First-principles data

crystal & space group & system & functional & remark & theoretical VBM–CBM gap [eV] & expt. \\
\hline
Ga$_{5}$N$_{3}$PAs & #160 & - & DFT (LDA) & - & 0.00 & - \\
ordered Ga$_{0.125}$Al$_{0.875}$As & #25 & - & hybrid DFT (HSE06) & - & 2.10 & - \\
Ir3Rh3Pt2Al8 & Fmm2 & Fmm2 order with 71% unlike pairs & MS1 & - & 0.00 & - \\
Ti$_{3}$N$_{4}$ & #62 & - & DFT-PBEsol & doubtful: the gap is so narrow that the bands may be crossed or inverted & 0.07 & Ti3N4 (phase not stated): optical gap = 0.93 eV \\